{"compound": "a single Mn adatom on Ag(111) under 3% of biaxial tension", "method": "r²SCAN+rVV10", "shortest distance to an Ag atom at the most stable adsorption site [Å]": 2.66, "h_ad at the global-minimum site (zero at the clean surface's outermost atom) [Å]": 1.98, "QTAIM (Bader) charge at the minimum-energy site [e]": 0.55, "size of the adatom's Hirshfeld spin moment at its lowest-energy binding site [μ_B]": 4.98, "energy of the hcp hollow relative to the fcc hollow [eV]": 0.003}